rhombohedral Hf₂Zr₇N₁₀ (R-3m), (0001)-oriented surface by r²SCAN → surface energy 0.40 J/m²